We ran r2SCAN+rVV10 with HSE06 band edges on Re on Bi's site in rhombohedral Bi2Te3 (R-3m) (with the pure elements as reservoirs) (remark: not checked against measurements) and found that its formation energy with Fermi level in mid gap is 2.24 eV and its most stable charge with Fermi level in mid gap is 1 e.
We ran HSE06 ΔSCF on r2SCAN+rVV10 geometries on a C atom (in a molecule with no bond to the surface; bonded to 2 H and 2 C; one of 5 alike) of intact adsorbed (1,5-cyclooctadiene)(ethylcyclopentadienyl)iridium on low-cristobalite SiO2 (101) facet terminated by single silanols at 4.9/nm² (coverage 0.61 per nm²) (remark: not checked against measurements) and found that its core-level C 1s binding-energy shift (relative to C bonded to 2 H and 2 C in gaseous Ir(EtCp)(cod), a mean over 5 such atoms) is 0.03 eV.
When gaseous TaH2Cl3 (name: trichlorodihydridotantalum) is calculated with G0W0@ωB97X-D3(BJ)//ωB97X-D3(BJ) (remark: not checked against measurements), the binding energy of occupied level 7 (counted from the highest, with levels of like energy grouped) is 14.3 eV, the binding energy of occupied level 8 (counted from the highest, with levels of like energy grouped) is 14.8 eV, the binding energy of occupied level 9 (counted from the highest, with levels of like energy grouped) is 25.0 eV and the binding energy of occupied level 10 (counted from the highest, with levels of like energy grouped) is 25.5 eV.
We ran HSE06 on r2SCAN+rVV10 geometries on AlN, layered hexagonal, buckling suppressed by constraint, Zr dopant on 6.25% and compensating V_cation on 2.08% of cation sites (clamped to the wurtzite phase's (0001) plane at -3% biaxial strain, one quasi-random Al44Zr3N48 cell) (remark: not checked against measurements) and found that its energy relative to the wurtzite film is 543.0 meV per formula unit.
When the bound Ar–vacancy pair, with the vacancy on the Al site, in IrAl intermetallic (Pm-3m, cubic) (Ar next to 8 Ir and 6 Al, including the vacancy's formation, Ar taken from Ar gas, removed Al referred to the pure element) is calculated with r2SCAN+rVV10 on rescaled r2SCAN geometries (remark: not checked against measurements; the real crystal is probably full of vacancies, unlike this ideal one), the solution energy (without zero-point energy) is 8.83 eV and the solution energy (with zero-point energy from r2SCAN) is 8.89 eV.
We ran r2SCAN+rVV10 on one gallium atom on an unsupported InSe monolayer with one selenium vacancy on the upper side (remark: this method missed its lab check; a lower state that displaces an atom of the sheet isn't counted) and found that its binding energy (at its deepest site, against the free atom, positive if bound) is 2.23 eV, its energy relative to bulk Ga (at its deepest site) is 0.80 eV and its energy relative to an adatom on the pristine sheet (at its deepest site) is -1.20 eV.
We ran PBEsol on r2SCAN geometries on the recoil ejection of Al2Cl5 from the surface of hydroxylated α-Al2O3(0001), with 15.3 bridging OH per nm², then modified (OH replaced by Cl: 15.3 per nm²) (kick along the outward normal to the group Al2Cl5 as a whole, which has 2 Al-Cl bonds to the surface and whose Al lies 1.71 Å below the highest atom, 1.37 nm² cell at 0 K) (remark: not checked against measurements) and found that its frozen-atom removal energy (to take neutral Al2Cl5 far away with every atom frozen) is 4.70 eV.
We ran G0W0@ωB97X-D3(BJ)//ωB97X-D3(BJ) on gaseous RuI3 (name: ruthenium triiodide) (remark: not checked against measurements) and found that its binding energy of occupied level 7 (counted from the highest, with levels of like energy grouped) is 9.9 eV, its binding energy of occupied level 8 (counted from the highest, with levels of like energy grouped) is 10.0 eV, its binding energy of occupied level 9 (counted from the highest, with levels of like energy grouped) is 10.1 eV, its binding energy of occupied level 10 (counted from the highest, with levels of like energy grouped) is 10.4 eV, its binding energy of occupied level 11 (counted from the highest, with levels of like energy grouped) is 10.5 eV and its binding energy of occupied level 12 (counted from the highest, with levels of like energy grouped) is 10.5 eV.
We ran HSE06 on r2SCAN geometries on a Ga atom (bonded to 5 O; to 4 O without the defect; 2.47 Å from the defect) at interstitial H (charge -1; as a hydroxyl; nearest metals Ga at 2.5 Å, In at 2.7 Å, Ga at 3.1 Å, In at 3.2 Å and Ga at 3.2 Å) in amorphous indium-gallium oxide (1:2 In:Ga) (remark: such values missed their lab check; a learned potential made the glass; the structure isn't a minimum in HSE06; metals trap two of the electrons, and in HSE06 such forms are almost never as stable as charge +1; includes a lasting rearrangement of the glass) and found that its quadrupole coupling C_Q of ⁷¹Ga is 14.2 MHz.
When a Ga atom (bonded to 4 O; 3.66 Å from the defect) at interstitial H (charge -1; as H on metal; nearest metals Zn at 1.6 Å, Zn at 1.6 Å, Ga at 2.7 Å, Ga at 3.0 Å and Ga at 3.4 Å) in amorphous gallium-zinc oxide (1:1 Ga:Zn) is calculated with LAK on r2SCAN geometries (remark: such values missed their lab check; a learned potential made the glass; usually not the lowest form at this charge; includes a lasting rearrangement of the glass), the quadrupole coupling C_Q of ⁷¹Ga is -17.4 MHz.
We ran DD-r2SCAN on a complex of Zr on the Y site and F on the O site in cubic yttrium oxide (in its lowest form at each charge) (remark: not checked against measurements) and found that its transition level above valence band (+1/0) is 5.58 eV, its pressure coefficient of the transition level's height above the valence band (+1/0) is 19 meV/GPa and its pressure coefficient of the transition level's depth below the conduction band (+1/0) is 10 meV/GPa.
We ran binary-encounter-Bethe (BEB) theory on G0W0 levels//ωB97X-D3(BJ) on gaseous SeF (name: selenium monofluoride) (remark: this method missed its lab check) and found that its peak total electron-impact ionization cross section is 5.10 Å².